Crystal & Symmetry & Case & Functional & Electron affinity [eV] \\
\hline
TiSiO$_{4}$ & - & film with its surfaces parallel to the (010) planes, about 9 Å thick, orientation given in the ordered crystal's axes, with sulfur in place of the outermost oxygen & r2SCAN & 5.92 \\
NpOI & P4/nmm & atomically thin sheet, 1 ML & LDA+U & 3.55 \\